DFT results

tetragonal Zr2TaNb2VN2 [I4mm]
functional: DFT-r2SCAN
density of states within about 0.4 eV of the Fermi energy: 0.720 states/eV per atom
mixing energy relative to ZrTaNbN and ZrNbVN in the P4mm structure: 14.96 meV atom⁻¹

monoclinic RhPoAt [C2/m], ultrathin sheet, number of layers: 3
functional: HSE06+D3(BJ)
electron affinity (EA): 4.00 eV

monoclinic In3Ga4P2As5 [Cm]
functional: DD-RSH-CAM
calculated energy band gap: 1.06 eV

cubic CaLaZnIn [F-43m], lead on the indium site, substitution level 1/8
functional: DFT-HSE06
substitution energy: -0.16 eV

orthorhombic YCoGe2 [Cmcm]
functional: DFT-PBEsol
E_f: -0.72 eV/atom

orthorhombic AgPSe (100) surface [Pnma], slab thickness = 6.1 Å
functional: r2SCAN+SOC
E_vac − EF: 4.59 eV

Ni2GaO4 [I41/amd]
functional: DFT-PBEsol
density of states within about 0.4 eV of the Fermi energy: 0.468 states/eV per atom
spin polarization ratio near the Fermi energy: 85.95 %
maximum local spin moment: 1.176 μB

rhombohedral Zr6NO [R32], sulfur on the oxygen site, substitution level 1/4
functional: DFT-PBEsol
density of states within about 0.4 eV of the Fermi energy: 0.731 states/eV per atom

tetragonal MoCo2Cu [I4/mmm]
functional: DFT-r2SCAN
K0: 259 GPa

monoclinic LaSc2Rh9 (100) surface [C2/m], slab thickness = 8.4 Å
functional: vdW-DF3-opt2
density of states within about 0.2 eV of the Fermi energy: 1.034 states/eV per atom

hexagonal Fe3Al2Si (10-10) surface [P63/mmc], slab thickness = 4.1 Å
functional: DFT (LDA)
net spin moment: 1.02 μB/atom

tetragonal MgIn12Sn3 [P4/mmm], neutral tin antisite on the indium site (site 4 of 5), 32-atom cell, chemical potentials of the pure elements
functional: PET-OMAD-S (machine-learned potential)
remark: doubtful: it relaxed to a cell whose proportions differ from the given one's by over 8%
defect formation energy: -0.02 eV

Ca3AuIn3Ge2 [P-62m]
functional: r2SCAN+SOC
remark: doubtful: it includes the strain energy of another functional's geometry
E_f: -0.69 eV/atom

TiTaNi2Al3Si [Pmm2]
functional: DFT-PBEsol
density of states within about 0.4 eV of the Fermi energy: 0.675 states/eV per atom
Voigt–Reuss–Hill shear modulus: 56.74 GPa
Hill-averaged Young's modulus: 151.8 GPa
maximum zone-centre vibrational frequency of the computational cell: 436.8 1/cm
Hill-averaged Poisson ratio: 0.338
aggregate compressional wave velocity VP: 5.845 km s⁻¹

PbMn2Cl6 [P-31m], (11-20) surface, 6.4 Å film
functional: DFT-r2SCAN
net spin moment: 1.11 μB/atom

tetragonal TiMoC (110) surface [I41md], slab thickness = 4.5 Å
functional: r2SCAN+SOC
density of states within about 0.2 eV of the Fermi energy: 0.593 states/eV per atom